{"formula": "gas-phase reaction NbI → Nb + I", "xc": "a collision-limit estimate on ωB97M(2)//PBE0-D3(BJ)", "remark": "not checked against measurements; spin-orbit coupling is treated only roughly", "upper-bound log10 k(p→∞) at 200 °C, with k in s⁻¹": -19.5, "upper-bound log10 k(p→∞) at 300 °C, with k in s⁻¹": -13.6, "upper-bound log10 k(p→∞) at 400 °C, with k in s⁻¹": -9.5}
{"formula": "gas-phase reaction GeCl(OH)3 → GeCl(OH)2 + OH", "xc": "a collision-limit estimate on CCSD(T)//PBE0-D3(BJ)", "remark": "not checked against measurements", "upper-bound log10 k(p→∞) at 200 °C, with k in s⁻¹": -29.8, "upper-bound log10 k(p→∞) at 300 °C, with k in s⁻¹": -21.4, "upper-bound log10 k(p→∞) at 400 °C, with k in s⁻¹": -15.5}
{"formula": "gas-phase reaction TaHF4 → TaF4 + H", "xc": "a collision-limit estimate on PBE0-D3(BJ)", "remark": "not checked against measurements", "upper-bound log10 k(p→∞) at 200 °C, with k in s⁻¹": -13.9, "upper-bound log10 k(p→∞) at 300 °C, with k in s⁻¹": -8.6, "upper-bound log10 k(p→∞) at 400 °C, with k in s⁻¹": -4.8}
{"formula": "gas-phase reaction TeH(SMe) → TeH + SMe", "xc": "a collision-limit estimate on ωB97M-V//PBE0-D3(BJ)", "remark": "not checked against measurements; spin-orbit coupling is treated only roughly", "upper-bound log10 k(p→∞) at 200 °C, with k in s⁻¹": -5.0, "upper-bound log10 k(p→∞) at 300 °C, with k in s⁻¹": -1.2, "upper-bound log10 k(p→∞) at 400 °C, with k in s⁻¹": 1.4}
{"formula": "gas-phase reaction SnH3(SH) → SnH3 + SH", "xc": "a collision-limit estimate on ωB97M-V//PBE0-D3(BJ)", "remark": "not checked against measurements", "upper-bound log10 k(p→∞) at 200 °C, with k in s⁻¹": -16.8, "upper-bound log10 k(p→∞) at 300 °C, with k in s⁻¹": -10.9, "upper-bound log10 k(p→∞) at 400 °C, with k in s⁻¹": -6.8}
{"formula": "gas-phase reaction Bi(hmds)3 → Bi(hmds)2 + hmds", "case": "hmds: bis(trimethylsilyl)amido", "xc": "a collision-limit estimate on PBE0-D3(BJ)", "remark": "not checked against measurements", "upper-bound log10 k(p→∞) at 200 °C, with k in s⁻¹": -0.8, "upper-bound log10 k(p→∞) at 300 °C, with k in s⁻¹": 3.6, "upper-bound log10 k(p→∞) at 400 °C, with k in s⁻¹": 6.6}
{"formula": "gas-phase reaction TiCl3(NCO) → TiCl3 + NCO", "xc": "a collision-limit estimate on PBE0-D3(BJ)", "remark": "not checked against measurements", "upper-bound log10 k(p→∞) at 200 °C, with k in s⁻¹": -23.6, "upper-bound log10 k(p→∞) at 300 °C, with k in s⁻¹": -16.3, "upper-bound log10 k(p→∞) at 400 °C, with k in s⁻¹": -11.1}
{"formula": "gas-phase reaction GaH2(NMe2) → GaH2 + NMe2", "xc": "a collision-limit estimate on ωB97M(2)//PBE0-D3(BJ)", "remark": "not checked against measurements", "upper-bound log10 k(p→∞) at 200 °C, with k in s⁻¹": -19.2, "upper-bound log10 k(p→∞) at 300 °C, with k in s⁻¹": -12.6, "upper-bound log10 k(p→∞) at 400 °C, with k in s⁻¹": -8.0}
{"formula": "gas-phase reaction SiF3(NH2) → SiF2(NH2) + F", "xc": "a collision-limit estimate on ωB97M(2)//PBE0-D3(BJ)", "remark": "not checked against measurements", "upper-bound log10 k(p→∞) at 200 °C, with k in s⁻¹": -57.5, "upper-bound log10 k(p→∞) at 300 °C, with k in s⁻¹": -44.4, "upper-bound log10 k(p→∞) at 400 °C, with k in s⁻¹": -35.2}
{"formula": "the gas-phase reaction SiH3(SMe) → SiH3 + SMe", "xc": "a collision-limit estimate on CCSD(T)//PBE0-D3(BJ)", "remark": "not checked against measurements", "upper-bound log10 k(p→∞) at 200 °C, with k in s⁻¹": -20.3, "upper-bound log10 k(p→∞) at 300 °C, with k in s⁻¹": -13.7, "upper-bound log10 k(p→∞) at 400 °C, with k in s⁻¹": -9.0}
{"formula": "gas-phase reaction TaF5(NH3) → TaF5 + NH3", "xc": "a collision-limit estimate on ωB97M-V//PBE0-D3(BJ)", "remark": "not checked against measurements", "upper-bound log10 k(p→∞) at 200 °C, with k in s⁻¹": 3.2, "upper-bound log10 k(p→∞) at 300 °C, with k in s⁻¹": 5.6, "upper-bound log10 k(p→∞) at 400 °C, with k in s⁻¹": 7.3}
{"formula": "the gas-phase reaction MoO2I2 → MoOI2 + O", "xc": "a collision-limit estimate on PBE0-D3(BJ)", "remark": "not checked against measurements", "upper-bound log10 k(p→∞) at 200 °C, with k in s⁻¹": -44.2, "upper-bound log10 k(p→∞) at 300 °C, with k in s⁻¹": -33.4, "upper-bound log10 k(p→∞) at 400 °C, with k in s⁻¹": -25.8}
{"formula": "gas-phase reaction MgMeCl → MgCl + Me", "xc": "a collision-limit estimate on ωB97M-V//PBE0-D3(BJ)", "remark": "not checked against measurements", "upper-bound log10 k(p→∞) at 200 °C, with k in s⁻¹": -13.3, "upper-bound log10 k(p→∞) at 300 °C, with k in s⁻¹": -7.9, "upper-bound log10 k(p→∞) at 400 °C, with k in s⁻¹": -4.2}
{"formula": "gas-phase reaction Li(iPr-fmd) → Li + iPr-fmd", "case": "iPr-fmd: N,N'-diisopropylformamidinato", "xc": "a collision-limit estimate on ωB97M(2)//PBE0-D3(BJ)", "remark": "not checked against measurements", "upper-bound log10 k(p→∞) at 200 °C, with k in s⁻¹": -24.6, "upper-bound log10 k(p→∞) at 300 °C, with k in s⁻¹": -17.3, "upper-bound log10 k(p→∞) at 400 °C, with k in s⁻¹": -12.2}
{"formula": "gas-phase reaction InMe2(OPh) → InMe2 + OPh", "xc": "a collision-limit estimate on r²SCAN-D4//PBE0-D3(BJ)", "remark": "not checked against measurements", "upper-bound log10 k(p→∞) at 200 °C, with k in s⁻¹": -10.2, "upper-bound log10 k(p→∞) at 300 °C, with k in s⁻¹": -5.0, "upper-bound log10 k(p→∞) at 400 °C, with k in s⁻¹": -1.4}
{"formula": "the gas-phase reaction SnCl2(NHMe2) → SnCl2 + HNMe2", "xc": "a collision-limit estimate on ωB97M-V//PBE0-D3(BJ)", "remark": "not checked against measurements", "upper-bound log10 k(p→∞) at 200 °C, with k in s⁻¹": 6.1, "upper-bound log10 k(p→∞) at 300 °C, with k in s⁻¹": 8.3, "upper-bound log10 k(p→∞) at 400 °C, with k in s⁻¹": 9.8}
{"formula": "gas-phase reaction [Be(NH2)2]2 → 2 Be(NH2)2", "xc": "a collision-limit estimate on r²SCAN-D4//PBE0-D3(BJ)", "remark": "not checked against measurements", "upper-bound log10 k(p→∞) at 200 °C, with k in s⁻¹": -4.2, "upper-bound log10 k(p→∞) at 300 °C, with k in s⁻¹": -0.2, "upper-bound log10 k(p→∞) at 400 °C, with k in s⁻¹": 2.6}
{"formula": "gas-phase reaction AlMe2Cl(AsH3) → AlMe2Cl + AsH3", "xc": "a collision-limit estimate on r²SCAN-D4//PBE0-D3(BJ)", "remark": "not checked against measurements", "upper-bound log10 k(p→∞) at 200 °C, with k in s⁻¹": 12.9}
{"formula": "gas-phase reaction ZrF(OH)3 → ZrF(OH)2 + OH", "xc": "a collision-limit estimate on PBE0-D3(BJ)", "remark": "not checked against measurements", "upper-bound log10 k(p→∞) at 200 °C, with k in s⁻¹": -39.0, "upper-bound log10 k(p→∞) at 300 °C, with k in s⁻¹": -29.2, "upper-bound log10 k(p→∞) at 400 °C, with k in s⁻¹": -22.4}
{"formula": "gas-phase reaction Ga(NMe2) → Ga + NMe2", "xc": "a collision-limit estimate on PBE0-D3(BJ)", "remark": "not checked against measurements", "upper-bound log10 k(p→∞) at 200 °C, with k in s⁻¹": -15.6, "upper-bound log10 k(p→∞) at 300 °C, with k in s⁻¹": -10.0, "upper-bound log10 k(p→∞) at 400 °C, with k in s⁻¹": -6.0}
{"formula": "gas-phase reaction Si(nBu)(NMe2)3 → Si(NMe2)3 + nBu", "xc": "a collision-limit estimate on ωB97M-V//PBE0-D3(BJ)", "remark": "not checked against measurements", "upper-bound log10 k(p→∞) at 200 °C, with k in s⁻¹": -20.8, "upper-bound log10 k(p→∞) at 300 °C, with k in s⁻¹": -13.4, "upper-bound log10 k(p→∞) at 400 °C, with k in s⁻¹": -8.2}
{"formula": "gas-phase reaction Ti(NMe2)2(OiPr)2 → Ti(NMe2)(OiPr)2 + NMe2", "xc": "a collision-limit estimate on ωB97M(2)//PBE0-D3(BJ)", "remark": "not checked against measurements", "upper-bound log10 k(p→∞) at 200 °C, with k in s⁻¹": -14.1, "upper-bound log10 k(p→∞) at 300 °C, with k in s⁻¹": -8.1, "upper-bound log10 k(p→∞) at 400 °C, with k in s⁻¹": -3.9}
{"formula": "gas-phase reaction TeH(NMe2) → TeH + NMe2", "xc": "a collision-limit estimate on ωB97M-V//PBE0-D3(BJ)", "remark": "not checked against measurements; spin-orbit coupling is treated only roughly", "upper-bound log10 k(p→∞) at 200 °C, with k in s⁻¹": 0.4, "upper-bound log10 k(p→∞) at 300 °C, with k in s⁻¹": 3.4, "upper-bound log10 k(p→∞) at 400 °C, with k in s⁻¹": 5.5}
{"formula": "gas-phase reaction InCl2(Me-amd) → InCl2 + Me-amd", "case": "Me-amd: N,N'-dimethylacetamidinato", "xc": "a collision-limit estimate on r²SCAN-D4//PBE0-D3(BJ)", "remark": "not checked against measurements", "upper-bound log10 k(p→∞) at 200 °C, with k in s⁻¹": -15.4, "upper-bound log10 k(p→∞) at 300 °C, with k in s⁻¹": -9.3, "upper-bound log10 k(p→∞) at 400 °C, with k in s⁻¹": -5.0}